Crystal, Space group, System, Theory, Remark, Result
orthorhombic AlGa₅N₄Sb₂, Pmm2, -, MACE-MPA-0 (machine-learned potential), without LO-TO splitting, top zone-centre optical mode 557 1/cm
tetragonal SiZnZr₂, P4/mmm, -, optB86b-vdW, -, computed VBM–CBM gap 0.00 eV
tetragonal InLu₂Zr, P4/mmm, -, HSE, without LO-TO splitting, top zone-centre optical mode 147 1/cm
tetragonal CdMg₂Se₄Zn, I4̄, -, GGA-PBEsol, -, bulk modulus B0 52 GPa
tetragonal GeSi₃TaW, P4mm, "+1.6% equibiaxial strain in (100), other strain components zero", PET-MAD-S 1.6 (machine-learned potential), -, min. optical phonon freq. at Γ (imag. as negative) 123.4 1/cm
tetragonal MoTi₄, I4/m, -, HSEsol, -, average DOS within approximately ±0.2 eV of the Fermi level 1.117 states/eV per atom
VMn3Ga2C2, P3m1, -, GGA-PBEsol, -, ΔHf -0.30 eV atom⁻¹
cubic InZr₃, Pm3̄n, -, GGA-PBEsol, -, average DOS within approximately ±0.2 eV of the Fermi level 1.155 states/eV per atom; isotropic shear modulus μ (Hill approximation) 52.33 GPa; VRH Young's modulus 134.8 GPa; c11 200.6 GPa; c12 58.50 GPa; c44 42.58 GPa
SnSi5, I-4m2, -, HSE, -, conduction-band effective mass 0.28 mₑ
rhombohedral CdMg₂S₄Zn, R3m, -, SG4, -, volume 17.5 A^3/atom
MgSc2GeO6, R-3, on the lattice of MgY2GeO6, evGW@r2SCAN, -, "computed direct gap Eg,dir 7.311 eV"
tetragonal Al₃Cu₃MoNb, P4mm, -, AM05, -, average DOS within approximately ±0.2 eV of the Fermi level 0.659 states/eV per atom
orthorhombic AlIn₂N₄Sc, Cmmm, -, optB88-vdW, doubtful, conduction-band effective mass 0.15 mₑ
K2NiF4-type F₄MgRb₂, I4/mmm, [100] axis strained uniaxially by +2%, r2SCAN+D3(BJ), -, volume 16.0 A^3/atom
trigonal Co₅IrNi₃, P31m, -, GGA-PBEsol, -, average DOS within approximately ±0.4 eV of the Fermi level 1.290 states/eV per atom; spin polarization ratio near the Fermi energy -37.28 %; isotropic shear modulus μ (Hill approximation) 126.1 GPa; VRH Young's modulus 322.0 GPa; highest zone-center phonon frequency of the computed cell 285.4 1/cm; maximum local spin moment 1.725 μ_B
orthorhombic BrDyS, Pmmn, -, HSE06+D3(BJ), -, maximum local spin moment 4.990 μ_B
Cu3Se2, R32, -, LAK, -, average DOS within approximately ±0.2 eV of the Fermi level 0.858 states/eV per atom
Ga2CO, I-42d, on the lattice of Al2CO, LDA, -, computed VBM–CBM gap 2.06 eV
tetragonal B₄C₄CaSr, I422, -, PBEsol+D3, -, conduction-band effective mass 0.65 mₑ
rhombohedral ordered Sn₀.₃Ge₀.₁Si₀.₆, R3m, -, HISS, -, computed VBM–CBM gap 0.63 eV
hafnium indium carbide MAX phase, -, -, SOGGA, -, volume 17.1 A^3/atom
rhombohedral HfMgO₆Sc₂, R3, -, SevenNet-0 (machine-learned potential), -, isotropic shear modulus μ (Hill approximation) 72.16 GPa; VRH Young's modulus 187.7 GPa; c11 269.6 GPa; c12 126.1 GPa; c13 100.5 GPa; c33 228.0 GPa
rhombohedral Al₂MgSr, R3m, -, HSE, doubtful: it includes the strain energy of another functional's geometry, ΔHf -0.09 eV atom⁻¹
rhombohedral Cu₂SbSn, R3̄m, -, r²SCAN, -, volume 19.5 A^3/atom